DFT results

Formula  Space group  Case  Functional  Remark  Result
dissociation of gaseous C$_4$H$_2$ into CHCC and CH  -  parent molecule: butadiyne  B2GP-PLYP-D3(BJ)//ωB97X-D3(BJ)  not checked against measurements  BDE(0 K) 8.89 eV
the first transition state in the aqueous cleavage of the W-O bond of WO2(OH)-OWO2OH (a cluster model of WO3) by F⁻  -  3 further explicit waters, etchant at 1 mol/L, a path on which the metal first binds the new group; at this point: W-F forms and H transfer  B3LYP-D4/C-PCM  -  distance between the central W and the leaving O 1.923 angstrom; magnitude of the imaginary wavenumber 150 cm-1; d(W–F) of the forming bond 2.314 angstrom; attack angle relative to the bond to the leaving group 77 degrees
RhSi(011) surface process RhF₆* + SiI₃* → RhF₅* + SiFI₃* (terminating layer Si, MnP-type crystal, axis order b < a < c)  -  -  harmonic transition-state theory on RPBE//rev-vdW-DF2  only an estimate, as no saddle converged; a reactant or product has no intact minimum; further bonds break past the saddle  log₁₀(k_−1/s⁻¹), reverse step, per site with θ = 1 for each reacting adsorbate, T = 300 °C -3.7
MgO  Fm-3m  in tension along [110], other stresses relaxed  r²SCAN  past the first instability in r2SCAN; on a coarse k-mesh that may miss the band edges  band gap at the r2SCAN maximum stress 2.90 eV
gas-phase ion-pair formation e⁻ + i-C3F7CN → CF3CF(CF2)CN⁺ + F⁻ + e⁻  -  parent molecule: heptafluoroisobutyronitrile  ωB97M-V//ωB97X-D3(BJ)  not checked against measurements  reaction threshold energy from thermochemistry at 0 K 11.11 eV
short-circuited metal-ferroelectric-metal capacitor with (001)-oriented Pca21 Hf$_{0.5}$Zr$_{0.5}$O$_2$ and IrAl(110) electrodes  -  8 cation planes thick, ordered alloy, CsCl-type IrAl strained to fit the film, abrupt single-domain model, polarization counted from cubic fluorite, polarized from bottom to top, with one O moved from the film's outermost layer into the electrode at the bottom interface, one per 79 Å², neutral cell, planes counted from the interface that the polarization points away from  r2SCAN+rVV10  not checked against measurements  DOS at the Fermi level in cation layer 1 0.058 per eV per cation; DOS at the Fermi level in cation layer 2 0.0024 per eV per cation; DOS at the Fermi level in cation layer 3 0.00017 per eV per cation; DOS at the Fermi level in cation layer 4 1e-05 per eV per cation; DOS at the Fermi level in cation layer 5 1.8e-05 per eV per cation; DOS at the Fermi level in cation layer 6 0.00025 per eV per cation
silicon carbide (SiC)  No. 186  Ga_Si at the (4,4) quadruple Shockley stacking fault (4SSF) on (0001), 4H crystal, Zhdanov numbers ordered toward the Si face, Q = -1, vs. the same defect on a hexagonal bulk site on the energetically favored side of the polar fault  PBEsol on rescaled r2SCAN geometries (VASP)  not checked against measurements; uncertain by about 0.01 eV from the potential step across the fault  segregation energy E$_{seg}$ (negative if favourable) in locally hexagonal stacking, 0.9 Å from the fault centre on the anion-face side 0.129 eV; E$_{seg}$ (cubic stacking, 1.6 Å from the fault midplane toward the cation face) 0.192 eV
*CH$_2$CH + *O → *CH$_2$C + *OH on W(110)  -  -  harmonic transition-state theory on RPBE//rev-vdW-DF2  -  log10 of the forward rate coefficient in s⁻¹ per surface site at 200 °C, for unit coverages of the reactants -3.5; log10 of the forward rate coefficient in s⁻¹ per surface site at 300 °C, for unit coverages of the reactants -0.5; log10 of the forward rate coefficient in s⁻¹ per surface site at 400 °C, for unit coverages of the reactants 1.5; log₁₀(k_−1/s⁻¹), reverse step, per site with θ = 1 for each reacting adsorbate, T = 300 °C 8.8
GaN (space group P6_3mc) doped with 9.2×10²⁰ cm⁻³ of Te replacing 2.08% of the N atoms  -  periodic dopants in charge state q = 0, undoped lattice parameters from r2SCAN, w/o SOC  LAK on r2SCAN geometries  not checked against measurements  penetration of the Fermi level into the conduction band of the impurity-free host with as many electrons in a uniform positive background 1.137 eV
P4mm PbTiO$_3$(001) ferroelectric capacitor with SrO-terminated SrRuO$_3$(001) top and bottom electrodes in short circuit  -  25-cation-layer film, TiO$_2$ termination, SrRuO$_3$ (cubic perovskite) strained to the film lattice, abrupt monodomain model  r2SCAN+rVV10  not checked against measurements; sensitive to spin; carriers spilled into the film in r2SCAN+rVV10, so barriers and fields reflect a pinned band edge, not the interface  D (mid-film) 59.6 μC/cm2
tetragonal (P42/nmc) HfO$_2$ doped with Sn on 3.12% of the cation sites, plus uncompensated vacancies on 3.12% of the O sites  -  zero pressure, one Hf$_{31}$SnO$_{62}$ SQS  r2SCAN+rVV10  not checked against measurements; the cell is held, and may deform if free  average ion-clamped dielectric constant ε$_∞$ 5.02
otherwise clean GaAs(110) surface  -  reaction CH3* + H* → CH4(g) (recombinative desorption) at two bonded surface atoms (Ga-CH3 and As-H), surface cell area 1.35 nm²  transition-state theory on r2SCAN+rVV10  this method missed its lab check on barriers; a higher saddle may lie on the way  lg(k/s⁻¹) at 400 °C 1.9; lg(k/s⁻¹) at 550 °C 4.0; lg(k/s⁻¹) at 700 °C 5.4
first transition state in the aqueous cleavage of the Si-H bond of Si(OSiH3)3-H (a cluster model of silicon's native oxide) by HF with H3O⁺  -  3 further explicit waters, etchant at 1 mol/L, its parts already together, associative path; at this point: Si-F forms and 2 H transfers  B3LYP-D4/C-PCM  -  distance between the central Si and the leaving H 1.463 angstrom; magnitude of the imaginary wavenumber 174 cm-1; d(Si–F) of the forming bond 2.064 angstrom; attack angle relative to the bond to the leaving group 80 degrees
SiHMe(OEt)2 adsorbed on bare Cu(111)  -  not dissociated, surface concentration 0.67E14 cm-2  r2SCAN+rVV10  -  total Bader charge summed over the adsorbate atoms, net of nuclear charge 0.01 e; work function change upon adsorption -0.87 eV
gas-phase reaction Si(NEtMe)4 + H2O → Si(NEtMe)3(OH) + HNEtMe  -  -  PBE0-D3(BJ)  not checked against measurements; the barrier from the reactants' complex may be much higher  ΔH‡ (298 K), one step, relative to separated reactants 104.3 kJ/mol; activation entropy ΔS‡ at 298 K and 1 bar, elementary step, referenced to the isolated reactants -173 J/(mol K)
amorphous mixed oxide of indium, gallium and zinc in the atomic proportions 5:1:6  -  In atom (with a share of the trapped electrons; neighbours O at 2.18, 2.22, 2.24 and 2.34 Å; nearest metal Zn at 2.73 Å; 2.71 Å from the defect) at interstitial H (charge -1; as a hydroxyl; nearest metals Zn at 2.3 Å, Zn at 2.4 Å, In at 2.7 Å, In at 2.7 Å and In at 3.1 Å)  r²SCAN  not checked against measurements; a learned potential made the glass; metals trap two of the electrons, and in HSE06 such forms are almost never as stable as charge +1; includes a lasting rearrangement of the glass; without the cell's charged background, about 0.2 eV higher per unit of positive charge; with the core hole its sign may differ  initial-state ΔBE(In 1s) vs. the In mean in the defect-free film 0.43 eV; initial-state contribution to the In 1s binding energy shift, referenced to the same atom with no defect present 0.63 eV
an In vacancy with added 2 H near the interface of amorphous HfO2 on amorphous In3GaZn2O8  -  3.2 Å into the amorphous In3GaZn2O8 from interface 1  r²SCAN  one site in one model; includes a wider rearrangement of the stack; the passivant doesn't stay bonded at the defect; not checked against measurements  E$_b$ relative to 2 free H atoms (positive if bound), at fixed charge q = +1 8.39 eV
gas-phase oxidative addition RhCp(CO) + CH3CH2I → Rh(C2H5)CpI(CO)  -  -  transition-state theory with Eckart tunneling on PW6B95-D3(BJ)//ωB97X-D3(BJ)  the same calculation in ωB97M-V missed its lab check on rates; overstated, as the saddle lies below the reactants; may be far slower at low pressure; backside and radical paths weren't searched  log10 of the bimolecular rate constant in cm³/(molecule·s) at 100 °C (high-pressure limit) -12.1; log10 of the bimolecular rate constant in cm³/(molecule·s) at 200 °C (high-pressure limit) -12.9; log10 of the bimolecular rate constant in cm³/(molecule·s) at 300 °C (high-pressure limit) -13.3; log10 of the bimolecular rate constant in cm³/(molecule·s) at 400 °C (high-pressure limit) -13.6
hydrogenated silicon nitride glass (SiN:H, H atomic fraction 20%) represented by Si$_{44}$N$_{62}$H$_{26}$  -  one Ne atom, in one cell's bottleneck window, ringed by 6 silicon and 6 nitrogen atoms, centered 1.66 Å from the nearest atom of the unperturbed matrix, closest approach 1.96 Å between neon and hydrogen  r2SCAN+rVV10  the glass is a bond-switching model  jump distance 5.4 angstrom; maximum net displacement of a glass atom in the jump over the barrier 0.2 angstrom; single-hop migration barrier from the shallower site (coarser settings) 1.62 eV; saddle-point energy of that single hop relative to its lower-energy endpoint (lower-precision settings) 1.74 eV
Co bulk  P63/mmc  etch reaction Co(s) + 2 PF3(g) → Co(PF3)2(g)  RPBE//r2SCAN+rVV10  only r2SCAN+rVV10 has a lab check's verdict  energy of the overall reaction per atom removed 1.79 eV
zinc-blende cadmium sulfide  No. 216  As substituting for Cd, under the most favourable growth conditions for the dopant, Δμ_As = 0 eV and Δμ_Cd = -1.28 eV relative to the elemental phases  r2SCAN with HSE06 band edges + a hydrogenic model with r2SCAN's band mass  not checked against measurements  formation energy at the VBM for charge state 0 2.09 eV
amorphous SiO$_2$ film surface with an areal OH density of 4.1/nm²  -  reaction O-H* + Mo(NtBu)2(NMe2)2 → O-Mo(NtBu)2(NMe2)* + HNMe2 (Mo(NtBu)2(NMe2)2 = bis(tert-butylimido)bis(dimethylamido)molybdenum) at a full inhibitor layer of bis(dimethylamino)dimethylsilane (bound by SiMe2(NMe2)2 + H* → SiC4H12N* + C2H7N; 2.1 per nm²), less one molecule per cell,, in-plane cell area 1.45 nm², pressure of the gas 10 Pa  transition-state theory on optB88-vdW//r2SCAN+rVV10  not checked against measurements; from a constrained structure, not a true saddle; one patch of a glass that a learned potential made; the reference layer relaxed to a lower form; the slab has a lower form; with estimated vibrations  Arrhenius activation energy for reaction from the adsorbed state (250 °C) 0.38 eV; common logarithm of the forward reaction rate coefficient (per second, from the adsorbed state) at 250 °C 4.2; log10 of the reverse rate constant in s⁻¹ at 250 °C 4.8; decadic logarithm of the reaction probability per incident molecule at 250 °C -4.4
interfacial P in the Mo(110)/Ti-TiN(111) coincidence interface (Ti-terminated TiN)  -  substituting on the most compressed Mo site, one solute atom per 0.98 nm², matched at 14:13 surface cells, rotated by 0.8°, TiN strained by 0.2% and -2.7%  r²SCAN  not checked against measurements; an idealized interface, with no sites tried inside the TiN  ΔE$_{seg}$ (bulk Mo substitutional reference, negative = exothermic segregation) -0.02 eV
hydroxylated In$_2$O$_3$ (bixbyite) (111), 3.4 bridging OH/nm^2  -  reaction O-H* + In(NMe2)3 → O-In(NMe2)2* + HNMe2 (first ligand exchange), surface cell area 1.78 nm²  rev-vdW-DF2//r2SCAN+rVV10  not checked against measurements  adsorption energy prior to reaction, negative for binding -2.63 eV; energy change from the separated reactants to the separated products, at the energetically preferred site found -1.91 eV
Al(dmap)(CH3)2 adsorbed on Al/Ni-terminated NiAl(110)  -  dmap: 1-dimethylamino-2-propoxide  RPBE//rev-vdW-DF2  the same calculation in rev-vdW-DF2 missed its lab check  surface binding energy of the adsorbate, E$_b$ (negative if bound) 0.23 eV; ΔE$_f$ (vs. Al(s), CH$_4$(g), H$_2$O(g), NH$_3$(g), H$_2$(g)) 6.03 eV
NH* on TiSi$_2$(131) (C54 phase, Si/Ti termination, cell with a < b < c)  -  -  rev-vdW-DF2  this method missed its lab check  formation energy referenced to gas-phase NH$_3$ and H$_2$ -1.26 eV
TiN  Fm-3m  in shear on (110) along [001], other stresses relaxed  r²SCAN  -  elastic strain energy per atom at a shear strain of 1.4% 1.1 meV/atom; elastic strain energy per atom at a shear strain of 3.5% 6.6 meV/atom; elastic strain energy per atom at a shear strain of 7% 26.3 meV/atom; elastic strain energy per atom at a shear strain of 10.5% 59.0 meV/atom; elastic strain energy per atom at a shear strain of 14% 105.1 meV/atom; elastic strain energy per atom at a shear strain of 17.5% 165.1 meV/atom
Al/Rh-terminated RhAl(110) with adsorbed RhH(PF$_3$)$_4$  -  -  detailed balance with unit sticking on optB88-vdW//rev-vdW-DF2  the same calculation in rev-vdW-DF2 missed its lab check on binding energies  desorption rate constant at 200 °C, log10(k/s⁻¹) 10.0; desorption rate constant at 300 °C, log10(k/s⁻¹) 11.2; desorption rate constant at 400 °C, log10(k/s⁻¹) 12.1
the gas-phase dissociation C2HCl3 → CCl2 + CHCl  -  parent molecule: trichloroethylene  ωB97M-V//ωB97X-D3(BJ)  not checked against measurements; a ground state's spin is unsure  BDE(0 K) 5.69 eV
ordered Ga$_{0.125}$Al$_{0.875}$N  No. 8  Pt substituting for Al, ordered compound, not a random alloy, Wyckoff site 2a, 4 × N at d$_{avg}$ = 1.90 Å  r²SCAN  -  nearest-neighbor Pt-N distance (charge state 0) 2.11 angstrom; Pt dopant offset from the lattice site at q = 0 0.06 angstrom; nearest-neighbor Pt-N distance (charge state -1) 2.09 angstrom; Pt dopant offset from the lattice site at q = -1 0.33 angstrom; nearest-neighbor Pt-N distance (charge state -2) 2.09 angstrom; Pt dopant offset from the lattice site at q = -2 0.48 angstrom
bare Si(100), with buckled dimers (p(2×2))  -  C atom (bonded to 3 H and Pt; C-Pt 2.10 Å) of intact adsorbed Pt(MeCp)Me3, coverage 0.85 per nm²  r2SCAN on r2SCAN+rVV10 geometries  partly dissociated, with a bond stretched by over 18%; at best metastable, as a reacted form is lower; a charge-transfer final state, so the main line may lie higher  Q$_{Bader}$ of C (final state, incl. core-hole charge) -1.10 e; change in adsorbate Bader electron population from the ground state to the core-hole state (overestimates electron transfer) 0.54
gaseous Re(OH)2  -  name: dihydroxorhenium  ωB97M-V//ωB97X-D3(BJ)  a ground state's spin is unsure  ΔE$_{elec}$ (doublet − quartet) 0.10 eV; relative electronic energy of the sextet (quartet = 0) 0.41 eV